Calculated properties

DFT-HSE06 gives CdZn3S3Se [Cm] a cell volume per atom of 22 A^3/atom.
MS-PBEl gives ordered Hf<sub>0.5</sub>Ti<sub>1.5</sub>Ge [No. 42] a cell volume per atom of 17 A^3/atom.
DFT-r2SCAN predicts that ordered Cd<sub>0.8</sub>Hg<sub>0.2</sub>S<sub>0.4</sub>Se<sub>0.6</sub> [No. 8] has a cell volume per atom of 28 A^3/atom.
MACE-MPA-0 (machine-learned potential) predicts that ordered Ta<sub>0.5</sub>Nb<sub>1.5</sub>NiSi<sub>2</sub> [No. 8] has a cell volume per atom of 14 A^3/atom.